Simulation summary

Within r2SCAN ΔSCF on r2SCAN+rVV10 geometries, an N atom (bonded to 2 C and Al; one of 2 alike) of intact adsorbed Al(NMe2)3 on amorphous Al2O3 surface with OH at an areal density of 7.2 nm⁻² (adsorbate coverage of 0.90 per nm²) (remark: its lab check passed, but had no case like this; one small patch, and a learned potential made the glass; the surface is metastable, as it has a lower form; at best metastable, as a reacted form is lower; a bond of the surface opens) is found to have a core-level N 1s binding energy (from the vacuum level of the adsorbate-free surface, calibrated to one measured line) of 402.70 eV. Within PBEsol ΔSCF on r2SCAN+rVV10 geometries, an N atom (in C5H9N2, which has no bond to the surface; bonded to 3 C; one of 2 alike) of reacted 1,3-dimethylimidazol-2-ylidene (turned into C5H9N2 (with H from the slab, with no bond to the surface)) on amorphous SiO2 with 4.1 OH per nm² (coverage 0.69 per nm²) (remark: its lab check passed, but had no case like this; one small patch, and a learned potential made the glass; the surface is metastable, as it has a lower form; other products may be lower) is found to have a core-level N 1s binding energy (from the vacuum level of the adsorbate-free surface, calibrated to one measured line) of 407.69 eV. Within PBEsol ΔSCF on r2SCAN+rVV10 geometries, an N atom (in C4H11NSi; bonded to 2 C and Si) of the adsorbed product of the step N-SiH2(NEt2)* + H → N-SiH2(NEtCHMe)* + H2 (earlier: SiH2(NEt2)2 binds at N-H and loses NEt2 as HNEt2) on β-Si3N4(0001) with 6.0 NH2 and 6.0 NH per nm² (coverage 0.67 per nm²) (remark: its lab check passed, but had no case like this; the product may have lower forms) is found to have a core-level N 1s binding energy (from the vacuum level of the adsorbate-free surface, calibrated to one measured line) of 403.10 eV and a core-level N 1s binding-energy shift (relative to the substrate's own line) of 2.55 eV. Within HSE06 ΔSCF on r2SCAN+rVV10 geometries, an N atom (bonded to 3 C) of gaseous N,N'-diisopropyl-N'',N''-dimethylguanidine (Hguan) (molecule in vacuo) is found to have a core-level N 1s binding energy (from the vacuum level, calibrated to one measured line) of 404.73 eV and a core-level N 1s binding-energy shift (relative to N bonded to 3 H in gaseous NH3) of -0.79 eV. Within r2SCAN ΔSCF on r2SCAN+rVV10 geometries, an N atom (in C3H8N; bonded to 2 C, and to Ti of the surface) of the adsorbed product of the step Hf(NEtMe)4 → Hf(NEtMe)3* + NEtMe* on bare TiN(100) (coverage 0.86 per nm²) (remark: its lab check passed, but had no case like this; the product may have lower forms; the hole is probably overscreened in this small cell) is found to have a core-level N 1s binding energy (from the Fermi level, calibrated to one measured line) of 397.98 eV, a core-level N 1s binding-energy shift (relative to the substrate's own line) of 0.76 eV and a final-state (screening) part of the N 1s shift (relative to the substrate's own line) of 1.01 eV. Within RPBE ΔSCF on r2SCAN+rVV10 geometries, an N atom (bonded to C and N, and to Ru of the surface) of intact adsorbed 1,2,4-triazole on bare Ru(0001) (coverage 0.99 per nm²) (remark: its lab check passed, but had no case like this) is found to have a core-level N 1s binding energy (from the Fermi level, calibrated to one measured line) of 398.87 eV. Within PBEsol ΔSCF on r2SCAN+rVV10 geometries, an N atom (bonded to 2 C and Hf, and to Hf of the surface) of intact adsorbed HfCp(NMe2)3 on amorphous HfO2 surface with OH at an areal density of 6.7 nm⁻² (adsorbate coverage of 0.84 per nm²) (remark: its lab check passed, but had no case like this; one small patch, and a learned potential made the glass; at best metastable, as a reacted form is lower; a bond of the surface opens) is found to have a core-level N 1s binding energy (from the vacuum level of the adsorbate-free surface, calibrated to one measured line) of 402.86 eV. Within PBEsol ΔSCF on r2SCAN+rVV10 geometries, an N atom (bonded to 2 C and Si, and to Ga of the surface) of intact adsorbed SiMe3(NMe2) on clean GaAs(110) surface (adsorbate coverage of 0.74 per nm²) (remark: its lab check passed, but had no case like this) is found to have a core-level N 1s binding energy (from the vacuum level of the adsorbate-free surface, calibrated to one measured line) of 404.52 eV.